First-principles data

Fe2CeBa3O8 (P-3m1) / r²SCAN+SOC / Ce orbital magnetic moment (spin quantization axis along [0.50 1 0.39]): -0.040 Bohr magnetons / Fe orbital magnetic moment (spin quantization axis along [0.50 1 0.39]): 0.013 Bohr magnetons / orbital moment of Fe for a-axis magnetisation: 0.014 Bohr magnetons
CuPt2Ni8 (C2/m) / r²SCAN+SOC / Pt orbital magnetic moment (spin quantization axis along [0.57 0 1]): 0.084 Bohr magnetons / Cu orbital magnetic moment (spin quantization axis along [0.57 0 1]): 0.004 Bohr magnetons / Pt orbital magnetic moment (spin quantization axis along [−0.28 0 1]): 0.102 Bohr magnetons / Cu orbital magnetic moment (spin quantization axis along [−0.28 0 1]): 0.003 Bohr magnetons
Mn4BiSe8 (R-3m) / r²SCAN+SOC / orbital moment μL of Bi for spins parallel to the c axis: -0.053 Bohr magnetons / orbital moment of Bi for a-axis magnetisation: -0.043 Bohr magnetons
CrMo4 (I4/m) / r²SCAN+SOC / orbital moment μL of Cr for spins parallel to the c axis: -0.006 Bohr magnetons / orbital moment of Cr for a-axis magnetisation: -0.005 Bohr magnetons
MnYCsSe3 (Cmcm) / r²SCAN+SOC / Mn orbital magnetic moment (spin quantization axis along [0.04 1 0]): 0.020 Bohr magnetons / orbital moment μL of Mn with magnetisation parallel to [1 0 0]: 0.018 Bohr magnetons
CoMoP (Pnma) / r²SCAN+SOC / m_orb(Mo) for M ∥ b: 0.008 Bohr magnetons / m_orb(Co) for M ∥ b: 0.010 Bohr magnetons / orbital moment μL of Mo for spins parallel to the c axis: 0.002 Bohr magnetons / orbital moment μL of Co for spins parallel to the c axis: 0.016 Bohr magnetons
MnAu3 (P4/mmm) / r²SCAN+SOC / orbital moment μL of Mn for spins parallel to the c axis: 0.007 Bohr magnetons / m_orb(Mn) for M ∥ b: -0.002 Bohr magnetons
NiRh2Ir2 (Immm) / r²SCAN+SOC / orbital moment μL of Ni for spins parallel to the c axis: 0.009 Bohr magnetons / orbital moment μL of Rh for spins parallel to the c axis: 0.005 Bohr magnetons / orbital moment μL of Ir for spins parallel to the c axis: 0.005 Bohr magnetons / m_orb(Ni) for M ∥ b: 0.023 Bohr magnetons / m_orb(Rh) for M ∥ b: 0.005 Bohr magnetons / m_orb(Ir) for M ∥ b: 0.012 Bohr magnetons
BaSrMnTe3 (Cmcm) / r²SCAN+SOC / Mn orbital magnetic moment (spin quantization axis along [1 −0.01 0]): 0.036 Bohr magnetons / Mn orbital magnetic moment (spin quantization axis along [0.06 1 0]): 0.032 Bohr magnetons
Mn2Pd2PtCu2 (C2/m) / r²SCAN+SOC / m_orb(Mn) for M ∥ b: 0.016 Bohr magnetons / m_orb(Pt) for M ∥ b: 0.014 Bohr magnetons / Mn orbital magnetic moment (spin quantization axis along [1 0 −0.41]): 0.015 Bohr magnetons / Pt orbital magnetic moment (spin quantization axis along [1 0 −0.41]): 0.005 Bohr magnetons / Cu orbital magnetic moment (spin quantization axis along [1 0 −0.41]): 0.005 Bohr magnetons
CrSrTl2Cl6 (P-1) / r²SCAN+SOC / Cr orbital magnetic moment (spin quantization axis along [−0.18 1 0.08]): -0.009 Bohr magnetons
Co3Mo2Si (P6_3/mmc) / r²SCAN+SOC / m_orb(Co) for M ∥ b: 0.053 Bohr magnetons / orbital moment μL of Co with magnetisation parallel to [210]: 0.047 Bohr magnetons
Pt12Co3Mn (P4/mmm) / r²SCAN+SOC / orbital moment μL of Mn for spins parallel to the c axis: 0.022 Bohr magnetons / orbital moment μL of Mn with magnetisation parallel to [110]: 0.028 Bohr magnetons
FeCuAl2 (Fm-3m) / r²SCAN+SOC / orbital moment μL of Fe for spins parallel to the c axis: 0.041 Bohr magnetons / orbital moment of Fe for a-axis magnetisation: 0.041 Bohr magnetons
Co2Y2La (C2/c) / r²SCAN+SOC / Y orbital magnetic moment (spin quantization axis along [−0.29 0 1]): -0.003 Bohr magnetons / Co orbital magnetic moment (spin quantization axis along [−0.29 0 1]): 0.051 Bohr magnetons / m_orb(Y) for M ∥ b: 0.005 Bohr magnetons / m_orb(Co) for M ∥ b: 0.049 Bohr magnetons
CoRhPt2 (Cmmm) / r²SCAN+SOC / m_orb(Rh) for M ∥ b: 0.037 Bohr magnetons / m_orb(Pt) for M ∥ b: 0.057 Bohr magnetons / orbital moment of Co for a-axis magnetisation: 0.064 Bohr magnetons / orbital moment of Rh for a-axis magnetisation: 0.038 Bohr magnetons
RhCoY2 (P4/mmm) / r²SCAN+SOC / orbital moment μL of Y for spins parallel to the c axis: -0.007 Bohr magnetons / orbital moment μL of Rh for spins parallel to the c axis: 0.023 Bohr magnetons / orbital moment of Y for a-axis magnetisation: -0.006 Bohr magnetons / orbital moment of Rh for a-axis magnetisation: 0.005 Bohr magnetons
MgMn3Rh3P4 (P-6m2) / r²SCAN+SOC / orbital moment μL of Mn for spins parallel to the c axis: 0.017 Bohr magnetons / orbital moment of Mn for a-axis magnetisation: 0.008 Bohr magnetons
RhSr3O6 (C2/m) / r²SCAN+SOC / Rh orbital magnetic moment (spin quantization axis along [0.09 1 −0.19]): 0.009 Bohr magnetons / Rh orbital magnetic moment (spin quantization axis along [1 −0.24 0.73]): 0.011 Bohr magnetons
Sc2FeAl3 (R-3m) / r²SCAN+SOC / orbital moment μL of Sc for spins parallel to the c axis: 0.001 Bohr magnetons / orbital moment μL of Fe for spins parallel to the c axis: 0.065 Bohr magnetons / orbital moment of Sc for a-axis magnetisation: -0.002 Bohr magnetons / orbital moment of Fe for a-axis magnetisation: 0.062 Bohr magnetons
C4H18Cl3GdN6O8 (C2/c) / r²SCAN+SOC / Gd orbital magnetic moment (spin quantization axis along [1 0 0.24]): 0.014 Bohr magnetons / m_orb(Gd) for M ∥ b: 0.013 Bohr magnetons
RuFeV4 (P4/mmm) / r²SCAN+SOC / orbital moment μL of Fe for spins parallel to the c axis: 0.038 Bohr magnetons / orbital moment μL of Ru for spins parallel to the c axis: 0.010 Bohr magnetons / orbital moment of Fe for a-axis magnetisation: 0.039 Bohr magnetons / orbital moment of Ru for a-axis magnetisation: 0.009 Bohr magnetons
PdCoCaSi2 (I-4m2) / r²SCAN+SOC / orbital moment μL of Co with magnetisation parallel to [110]: 0.055 Bohr magnetons
RuAgO3 (R-3) / r²SCAN+SOC / orbital moment μL of Ru for spins parallel to the c axis: -0.005 Bohr magnetons / orbital moment of Ru for a-axis magnetisation: -0.006 Bohr magnetons